PbF2 (Fm-3m), +4.5% shear strain between [110] and [001] | HSE06@PBE | calculated band gap E_g 5.72 eV; vs observed: unstrained PbF2 (cubic, Fm-3m): band gap 5.0 eV